Calculated properties

r²SCAN run on tetragonal intermetallic Cu₁₅Al₄ (space group P4/mmm), -2% biaxial strain in the (001) plane finished: lattice constant a = 3.550 Å, lattice constant c = 18.28 Å, density = 7.645 g/cm³, mean distance to the nearest neighbour = 2.487 Å, shortest distance from Cu to its first shell of neighbours = 2.421 Å, longest distance from Cu to its first shell of neighbours = 2.592 Å
LDA run on zinc-blende NbN (space group F-43m) finished: energy of formation = -1.1 eV/atom; vs experiment: NbN (phase not stated): formation enthalpy -235.1 kJ/mol, or -1.218 eV/atom (298 K)
PBE run on MnFe2Co4Ni5 (space group Pmm2), +1.6% biaxial strain in the (001) plane finished: lattice constant a = 3.591 Å, lattice constant b = 3.610 Å, lattice constant c = 10.46 Å, density = 8.522 g/cm³, mean distance to the nearest neighbour = 2.491 Å, shortest distance from Ni to its first shell of neighbours = 2.483 Å
r²SCAN run on monoclinic CuCrO₂F₂ (space group P2₁/m) finished: calculated gap between filled and empty bands at the mesh's k-points, which can be wider than the band gap (0 if under 0.1 eV) = 0.00 eV